Compound; Space group; Case; Method; Remark; Result
Li3RuO4; P2/c; T = 300 K; DFT-r2SCAN; -; "cubic forces at classical thermal displacements percent of harmonic 18; four phonon percent of heat carrying phonons scattering 17"
V5Te4; C2/m; -; DFT-r2SCAN; -; "nearest neighbours (V–V) 2.65 Å; nearest neighbours (V–Te) 2.79 Å"
ZrRhP; Pnma; -; DFT-r2SCAN; -; "percent change of axes for 1 percent of volume (a) 0.39; percent change of axes for 1 percent of volume (b) 0.31; percent change of axes for 1 percent of volume (c) 0.30"
Ba2RhTeO6; R-3m; free carriers (electrons); r2SCAN + spin-orbit coupling; The undoped crystal's own electrons and holes change the coefficient by 10 μV/K or more up to 10¹⁸ per cm³ at 600 K and up to 10¹⁹ at 900 K, and the second set's often at heavier doping and lower temperature too. Those values, of which some even have their sign reversed, hang on the gap, and on giving electrons and holes the same relaxation time. r2SCAN usually makes a gap too narrow. HSE06 gives these bands a gap of 1.47 eV; "highest power factor over relaxation time (300 K) 14 ×10¹⁰ W/(m K² s); highest power factor over relaxation time (600 K) 17 ×10¹⁰ W/(m K² s); highest power factor over relaxation time (900 K) 20 ×10¹⁰ W/(m K² s)"